Computed values

Formula, Symmetry, Case, Method, Remark, Result
monoclinic HfO2, P2_1/c, "complex of a C atom occupying an O lattice site and a S atom occupying an O lattice site, in its lowest form at each charge", DFT-r2SCAN, not checked against measurements, lowest principal elastic dipole moment at charge 0 (positive sign: defect expands the lattice) 2.2 eV; middle principal value of the elastic dipole tensor P_ij at q = 0 (positive = expands the crystal) 6.1 eV; largest principal value of the elastic dipole tensor in charge state 0 (positive for lattice expansion) 24.6 eV
AlN, -, "complex of a Hf atom occupying an Al lattice site and a S atom occupying a N lattice site, in its lowest form at each charge", DFT-r2SCAN, not checked against measurements, "lowest eigenvalue of the elastic dipole tensor in charge state +1, with the Fermi level at the VBM (positive for lattice expansion) 25.1 eV; P_2 (principal elastic dipole components ordered P_1 ≤ P_2 ≤ P_3, positive = expansive), q = +1, E_F = E_VBM 28.0 eV; maximum principal elastic dipole, charge +1, E_F − E_VBM = 0 (positive for expansion) 28.3 eV"
4H-SiC, P6_3mc, "complex of a Be atom occupying a Si lattice site and a Sc atom occupying a Si lattice site, in its lowest form at each charge", DFT-r2SCAN, not checked against measurements, "lowest eigenvalue of the elastic dipole tensor in charge state -2, with the Fermi level at the VBM (positive for lattice expansion) 8.1 eV; P_2 (principal elastic dipole components ordered P_1 ≤ P_2 ≤ P_3, positive = expansive), q = -2, E_F = E_VBM 12.3 eV; maximum principal elastic dipole, charge -2, E_F − E_VBM = 0 (positive for expansion) 12.8 eV"
corundum (Al2O3), -, "complex of a F atom occupying an O lattice site and a Ge atom occupying an Al lattice site, in its lowest form at each charge", DFT-HSE06, the pair may not be bound; not checked against measurements, "lowest eigenvalue of the elastic dipole tensor in charge state +2, with the Fermi level at the VBM (positive for lattice expansion) -0.8 eV; P_2 (principal elastic dipole components ordered P_1 ≤ P_2 ≤ P_3, positive = expansive), q = +2, E_F = E_VBM 4.1 eV; maximum principal elastic dipole, charge +2, E_F − E_VBM = 0 (positive for expansion) 17.5 eV"
alpha-quartz SiO2, -, "complex of a Hf atom occupying a Si lattice site and a Cu interstitial, in its lowest form at each charge", DFT-r2SCAN, not checked against measurements, "lowest eigenvalue of the elastic dipole tensor in charge state +1, with the Fermi level at the VBM (positive for lattice expansion) 1.9 eV; P_2 (principal elastic dipole components ordered P_1 ≤ P_2 ≤ P_3, positive = expansive), q = +1, E_F = E_VBM 5.4 eV; maximum principal elastic dipole, charge +1, E_F − E_VBM = 0 (positive for expansion) 11.7 eV"
HfZrO4, Pc, "complex of a La atom occupying a Zr lattice site and a H interstitial, an ordered alloy, in its lowest form at each charge", DD-r²SCAN, not checked against measurements, "lowest eigenvalue of the elastic dipole tensor in charge state -2, with the Fermi level at the VBM (positive for lattice expansion) 14.2 eV; P_2 (principal elastic dipole components ordered P_1 ≤ P_2 ≤ P_3, positive = expansive), q = -2, E_F = E_VBM 19.3 eV; maximum principal elastic dipole, charge -2, E_F − E_VBM = 0 (positive for expansion) 33.4 eV"
rutile SnO2, P42/mnm, "interstitial Au, in the lowest form on its migration path", DFT-PBEsol, not checked against measurements, "lowest eigenvalue of the elastic dipole tensor in charge state +3, with the Fermi level at the VBM (positive for lattice expansion) 11.5 eV; P_2 (principal elastic dipole components ordered P_1 ≤ P_2 ≤ P_3, positive = expansive), q = +3, E_F = E_VBM 18.7 eV; maximum principal elastic dipole, charge +3, E_F − E_VBM = 0 (positive for expansion) 27.0 eV"
wurtzite GaN, P63mc, "Zn on Ga's site next to interstitial F, in its lowest form at each charge", DFT-r2SCAN, not checked against measurements, lowest principal elastic dipole moment at charge 0 (positive sign: defect expands the lattice) 9.5 eV; middle principal value of the elastic dipole tensor P_ij at q = 0 (positive = expands the crystal) 11.9 eV; largest principal value of the elastic dipole tensor in charge state 0 (positive for lattice expansion) 21.0 eV
beta-Ga2O3, C2/m, "complex of a Li atom occupying a Ga lattice site and a Sn atom occupying a Ga lattice site, in its lowest form at each charge", HSEsol, the supercell may bias an open shell's anisotropy; not checked against measurements, lowest principal elastic dipole moment at charge 0 (positive sign: defect expands the lattice) 7.1 eV; middle principal value of the elastic dipole tensor P_ij at q = 0 (positive = expands the crystal) 10.3 eV; largest principal value of the elastic dipole tensor in charge state 0 (positive for lattice expansion) 11.6 eV
rutile GeO2, -, "Ta interstitial, in the lowest form on its migration path", DFT-HSE06, a rival form or path lies close; not checked against measurements, "lowest eigenvalue of the elastic dipole tensor in charge state +3, with the Fermi level at the VBM (positive for lattice expansion) 41.8 eV; P_2 (principal elastic dipole components ordered P_1 ≤ P_2 ≤ P_3, positive = expansive), q = +3, E_F = E_VBM 54.3 eV; maximum principal elastic dipole, charge +3, E_F − E_VBM = 0 (positive for expansion) 57.4 eV"
HfSiO4, I41/amd, "interstitial Au, in the lowest form on its migration path", DFT-HSE06, not checked against measurements, "lowest eigenvalue of the elastic dipole tensor in charge state +1, with the Fermi level at the VBM (positive for lattice expansion) 13.1 eV; P_2 (principal elastic dipole components ordered P_1 ≤ P_2 ≤ P_3, positive = expansive), q = +1, E_F = E_VBM 20.6 eV; maximum principal elastic dipole, charge +1, E_F − E_VBM = 0 (positive for expansion) 25.5 eV"
ZnO, -, "complex of a Li atom occupying a Zn lattice site and a Sn atom occupying a Zn lattice site, in its lowest form at each charge", DFT-r2SCAN, not checked against measurements, "lowest eigenvalue of the elastic dipole tensor in charge state +1, with the Fermi level at the VBM (positive for lattice expansion) 2.5 eV; P_2 (principal elastic dipole components ordered P_1 ≤ P_2 ≤ P_3, positive = expansive), q = +1, E_F = E_VBM 9.3 eV; maximum principal elastic dipole, charge +1, E_F − E_VBM = 0 (positive for expansion) 9.6 eV"